Calculated properties

Within DFT-PBEsol, the neutral point defect Vac$_\text{P}$ (site 1 of 2) in In$_7$P$_2$As$_4$Sb [R3m, #160] (42-atom cell, from the pure elements) (remark: doubtful: it relaxed to a cell whose proportions differ from the given one's by over 8%) is found to have a defect formation energy of 2.2 eV.
Within r²SCAN+D3(BJ), a neutral Li-on-Nb antisite in Li3NbO4 [Pmn21] (32-atom cell, from the pure elements) is found to have a defect formation energy of 12.8 eV.
The neutral point defect H$_\text{i}$ in Zn$_2$CuTi$_3$ [P4/mmm, #123] (24-atom cell, from the pure elements) was studied in optB88-vdW (remark: doubtful: it includes the strain energy of another functional's geometry), where its defect formation energy equals -0.5 eV.
Within DFT (r2SCAN), the neutral point defect Vac$_\text{Te}$ (site 2 of 2) in ordered ZnS$_{0.4}$Se$_{0.2}$Te$_{0.4}$ [R3m, #160] (40-atom cell, from the pure elements) is found to have a defect formation energy of 3.1 eV.
Within hybrid DFT (HSE06), a neutral Sb-on-Na antisite in CsNa2SbSe4 [I-42m] (32-atom cell, from the pure elements) (remark: doubtful: it includes the strain energy of another functional's geometry) is found to have a defect formation energy of 3.5 eV.
Within PET-OMat-S (machine-learned potential), the neutral point defect Vac$_\text{Li}$ in ordered LiIn$_{0.5}$Al$_{0.5}$Se$_2$ [I$\bar{4}$2m, #121] (40-atom cell, from the pure elements) is found to have a defect formation energy of 2.7 eV.
Within PET-OMAD-S (machine-learned potential), the neutral point defect Vac$_\text{Cu}$ (site 4 of 4) in In$_3$Cu$_8$Ag [P3m1, #156] (36-atom cell, from the pure elements) is found to have a defect formation energy of 0.7 eV.
Within r²SCAN+rVV10, the neutral point defect O$_\text{i}$ in FeMg$_2$BaH$_8$ [P$\bar{3}$m1, #164] (36-atom cell, from the pure elements) is found to have a defect formation energy of -3.7 eV.